| Compound | Case | Functional | Remark | ¹¹⁵In NQCC (C_Q) [MHz] |
|---|---|---|---|---|
| low-density non-crystalline InGaZnO4 (mass density 5.53 g/cm³) | In atom (bonded to 4 O; to 5 O without the defect; 2.51 Å from the defect) at an O vacancy holding one H (charge +1; as H on metal; the missing O was bonded to 3 In and 1 Ga; nearest metals Ga at 1.9 Å, In at 2.5 Å, In at 2.5 Å, In at 2.6 Å and Ga at 3.3 Å) | HSE06 on r2SCAN geometries | such values missed their lab check, which had only other elements; a learned potential made the glass | 209 |